compound; system; theory; remark; result
amorphous ZrO₂ on an amorphous Al₂O₃ substrate; "interstitial H (charge +1; 5.1 Å into the amorphous ZrO2 from the interface; nearest its centre are H at 0.0 Å, O at 1.0 Å and O at 2.0 Å) in a stack"; PBEsol on HSE06 geometries; "atoms' shifts narrowly missed their lab check; one small model of the interface; includes a wider rearrangement of the stack"; "initial-state Zr 3d binding-energy shift caused by the defect (one atom 3.6 Å from the defect's centre) 0.08 eV; initial-state O 1s binding-energy shift caused by the defect (one atom 3.6 Å from the defect's centre) 0.11 eV"
ZrO2/SiO2 on Si(001); "interstitial H (charge -1; 2.7 Å into the amorphous SiO2 from the SiO2/ZrO2 interface nearest the channel's upper face; nearest its centre are H at 0.0 Å, Zr at 1.8 Å and O at 2.7 Å) in a stack"; PBEsol on HSE06 geometries; "atoms' shifts narrowly missed their lab check; one small model of the interface"; "initial-state Zr 3d binding-energy shift caused by the defect (one atom 1.8 Å from the defect's centre) -0.86 eV; initial-state O 1s binding-energy shift caused by the defect (one atom 2.7 Å from the defect's centre, the lower in value of 2 sorts there) -0.61 eV; initial-state O 1s binding-energy shift caused by the defect (one atom 2.7 Å from the defect's centre, the higher in value of 2 sorts there) -0.30 eV; initial-state O 1s binding-energy shift caused by the defect (one atom 2.8 Å from the defect's centre) -0.29 eV; initial-state O 1s binding-energy shift caused by the defect (one atom 3.1 Å from the defect's centre) 0.10 eV; initial-state Si 2p binding-energy shift caused by the defect (one atom 3.4 Å from the defect's centre) -0.29 eV"